Simulation summary

[PBEsol on HSE06 geometries] 4H-silicon carbide, platinum-for-silicon substitution (Pt_Si), 4H polytype, charge 0, spin 1, on the hexagonal site of Si, about Cs symmetry, nucleus: Pt with 4 C at 2.03 to 2.09 Å, part of the defect and with the most spin (remark: transition-metal guests' couplings missed their lab check; the ground state is unsure; the orbital term is left out, and may be large): anisotropic ¹⁹⁵Pt hyperfine coupling constant b (A∥ = a + 2b) = -123 MHz
[r2SCAN on HSE06 geometries] diamond cubic Si (Fd-3m), Pt on Si's site next to S on Si's site, charge -1, spin 1/2, about Cs symmetry, nucleus: Pt with 4 Si at 2.35 to 2.79 Å and 1 S at 2.40 Å, part of the defect and with the most spin (remark: transition-metal guests' couplings missed their lab check; this charge is never the stable one; the orbital term is left out, and may be large; in a test radical the isotropic part was over 25% off the all-electron value): anisotropic ¹⁹⁵Pt hyperfine coupling constant b (A∥ = a + 2b) = 249 MHz